Simulation summary

At the hybrid DFT (HSE06) level, an O vacancy near the interface of monoclinic ZrO2(001) on amorphous SiO2 (z = 4.6 Å into a-SiO2 (z = 0 at interface 2), bonding neighbors: 2 Si) (remark: one site in one model; a metastable level; this method missed its lab check) shows a +1/0 transition energy with respect to the valence-band top of monoclinic ZrO2 of 1.36 eV, a (+1/0) CTL below the CBM of m-ZrO2 of 3.85 eV, a Fermi level above the amorphous SiO2 VBM at which charge states +1 and 0 have equal formation energy of 1.97 eV and an E_C − E_t (+1/0, a-SiO2) of 5.50 eV.